* trigonal In2GaTe2Se (space group #156), (11-20) facet, film thickness 4.2 Å: PBEsol E_surf 0.25 J m⁻²
* hexagonal HfB2, (11-20) facet, film thickness 4.7 Å: vdW-DF (remark: doubtful: it includes the strain energy of another functional's geometry) E_surf 3.30 J m⁻²
* cubic SrSi2, (001) facet, film thickness 8.1 Å: PBE (remark: doubtful: it includes the strain energy of another functional's geometry) E_surf 0.83 J m⁻²
* orthorhombic KNaTe (potassium sodium telluride) (space group #62), (001) facet, film thickness 14.1 Å: PBE E_surf 0.27 J m⁻²
* dhcp Al (space group P63/mmc), (0001) surface, 7.1 Å film: PBEsol E_surf 0.93 J m⁻²; vs lab value: Al (Fm-3m): mean surface energy 0.98 J/m² (crystal-vapor)
* HfTiO4 (space group P2/c), (001) surface, 5.1 Å film: PET-OMAD-S+D3(BJ) (machine-learned potential) E_surf 1.91 J m⁻²
* corundum-type In2O3, (0001) facet, film thickness 9.6 Å: PBEsol (remark: doubtful: it includes the strain energy of another functional's geometry) E_surf 1.25 J m⁻²
* tetragonal Ti2VC2N (space group #107), (110) facet, film thickness 8.4 Å: revPBE (remark: doubtful: it includes the strain energy of another functional's geometry) E_surf 1.15 J m⁻²